Calculated properties

When N(ads) on bare Ru(10$\bar{1}$0), atomic adsorption (adsorbate density 1.09 nm^-2) is calculated with vdW-DF2, the shortest bond from adsorbate N to surface Ru is 1.94 Å.